DFT results

[DFT (PBEsol)] Rh (Fm-3m), randomly placed Ga atoms on Rh sites, 2.9 per 100 lattice sites: typical distance from Ga to the nearest Ga = 4.16 Å, typical distance from Ga to the nearest Rh = 2.65 Å, typical distance from Rh to the nearest Rh = 2.66 Å